DFT results

Compound & System & Theory & Remark & Result \\
\hline
AlN(0001), with three F for every four top Al atoms & surface Al atom (bonded to F and 3 N; 1.7 Å below the adsorbate-free surface's top heavy atom) beside reacted SiMe3Cl (split into C3H9Si (on F) and Cl (on Al)), coverage 1.00 per nm² & PBEsol ΔSCF on r2SCAN+rVV10 geometries & its lab check passed, but had no case like this; the slab has an unscreened polarization field; the slab's own field lowers the top's lines by roughly 0.55 eV against the substrate's; other products may be lower & Al 2p3/2 relative binding energy (substrate line set to zero) -0.40 eV \\
bare α-Al2O3(1-102) & surface Al atom (bonded to 5 O, and to O of the adsorbate; 0.2 Å below the adsorbate-free surface's top heavy atom; Al-O 1.80 to 2.09 Å, Al-adsorbate O 1.85 Å) beside reacted acetylacetone (enol) (split into C5H7O2 (on Al) and H (on O)), coverage 0.82 per nm² & HSE06 ΔSCF on r2SCAN+rVV10 geometries & other products may be lower & Al 2p3/2 relative binding energy (substrate line set to zero) -0.06 eV \\
pristine NiAl (110) facet & surface Al atom (bonded to 6 Ni and 4 Al, and to O of the adsorbate; 0.1 Å above the adsorbate-free surface's top heavy atom) beside intact adsorbed phenol, surface concentration Γ = 1.08 nm⁻² & RPBE ΔSCF on r2SCAN+rVV10 geometries & its lab check passed, but had no case like this & Al 2p3/2 relative binding energy (substrate line set to zero) 0.30 eV \\
NH$_{2}$/NH-terminated β-Si$_{3}$N$_{4}$(10-10) with 4.5 NH$_{2}$ nm⁻² and 4.5 NH nm⁻² & Al atom (bonded to 2 C and Cl, and to N of the surface) of intact adsorbed AlMe2Cl, surface concentration Γ = 0.76 nm⁻² & PBEsol ΔSCF on r2SCAN+rVV10 geometries & not checked against measurements & Al 2p3/2 core-level shift with respect to Al bound to 2 C and Cl in gaseous dimethylaluminum chloride -2.87 eV \\
clean β-Ga$_{2}$O$_{3}$(010) surface & Al atom (in C2H6Al; bonded to 2 C, and to 2 O of the surface) of reacted AlMe3 (split into C2H6Al (on Ga and O) and CH3 (on Ga)), surface concentration Γ = 0.73 nm⁻² & HSE06 ΔSCF on r2SCAN+rVV10 geometries & not checked against measurements; the surface is metastable, as it has a lower form; other products may be lower & Al 2p3/2 binding energy shift relative to Al bonded to 3 C in gas-phase trimethylaluminum 0.78 eV \\